crystal, case, functional, remark, result
gas-phase dissociation ZrCl2(OEt)⁻ → ZrCl2⁻ + OEt, -, ωB97M-V//ωB97X-D3(BJ), not checked against measurements; a structure keeps a stray imaginary mode, dissociation energy at 0 K 4.62 eV
polar Pca2_1 Hf0.5Zr0.5O2(001) slab between the (110) faces of two tungsten electrodes shorted together, "8 cation planes thick, ordered alloy, bcc W strained to fit the film, abrupt single-domain model, polarization counted from cubic fluorite, with 1/6 O removed for each outermost cation at its top interface, polarized toward the top interface", RPBE on r2SCAN+rVV10 geometries, the same calculation in HSE06 missed its lab check, electron barrier (interface that the polarization points away from) 1.43 eV; electron barrier (interface that the polarization points toward) 1.56 eV; hole barrier (interface that the polarization points away from) 2.74 eV; hole barrier (interface that the polarization points toward) 2.61 eV